Calculated properties

According to r2SCAN+rVV10, one Ar atom in As₂Se₃ with an amorphous structure (in the limiting constriction of one cell, whose centre lies 1.73 Å from the nearest atom of the undistorted network, shortest contact 3.21 Å for Ar···As) (remark: not checked against measurements; a learned potential made the glass; the top is approximate, as no saddle converged) has a zero-point energy (ZPE) correction to the energy barrier for permeation of 0.02 eV.